First-principles data

According to r2SCAN+rVV10 on rescaled rev-vdW-DF2 geometries, subsurface interstitial C under the Ru/Si-terminated CsCl-type RuSi(110) surface (1.4 C atoms/nm², lowest-energy site within 2.15 Å below the surface) (remark: the same calculation in rev-vdW-DF2 missed its lab check on pure metals) has an energy of absorption of carbon with respect to gaseous CH4 minus 2 H2 (negative when exothermic) of 3.62 eV and a relative energy vs. surface C of 1.08 eV.
At the PBEsol (partly with r2SCAN force constants) + T-matrix and Boltzmann transport level, Ga-site B (B_Ga) in IGZO in R3m, rhombohedral (ordered model, q = 0, defect density 1e20 cm⁻³, orientational average) (remark: the same calculation in r2SCAN missed its lab check; the real, disordered material conducts heat much less well) shows a phonon thermal conductivity at 300 K with the defect's mass mismatch but unchanged force constants of 22.5 W/(m K) and a LTC at 300 K with the defect modelled solely by changes in interatomic force constants of 19.4 W/(m K).
According to TASK, interstitial H near the interface of SiO2 on Si0.5Ge0.5(001) strained to Si (8.4 Å into the Si0.5Ge0.5 from interface 1, bonded to 1 Ge + 1 Si at charge +1, bonded to 1 Si at charge -1) (remark: one site in one model; shallow levels aren't counted) has a charge state with minimum formation energy at the Si0.5Ge0.5 VBM of 1 e and a stable charge state for the Fermi level at the Si0.5Ge0.5 conduction band minimum of -1 e.
According to one-shot HSE06 on r2SCAN+rVV10 orbitals and geometries, a free-standing (111) film of 5 cation layers cut from cubic P-43m HfO2 (in-plane lattice relaxed, with areas as cut, bare, held to its symmetry) (remark: this method missed its lab check; keeps its phase only while its symmetry is held; the k-mesh can miss a band edge) has an ionization energy (IE) from the bulk VBM to the higher of the two faces' vacuum levels of 8.61 eV and an ionization energy (IE) from the bulk VBM to the lower of the two faces' vacuum levels of 8.02 eV.